First-principles data

Crystal	Space group	Method	Result
monoclinic Ba2MgN4Re	P2_1/m, monoclinic	DFT-r2SCAN	Vzz(Mg) 0.26 ×10²¹ V/m²; asymmetry parameter of the electric field gradient at Mg 0.10; magnitude of the Mg quadrupole coupling constant 1.23 MHz; highest nuclear quadrupole resonance frequency of magnesium 0.368 MHz; Vzz(Re) -3.94 ×10²¹ V/m²; asymmetry parameter of the electric field gradient at Re 0.68
monoclinic BeI4InRb	P2_1/m, monoclinic	r²SCAN+rVV10	formation energy from the elements -0.93 eV/atom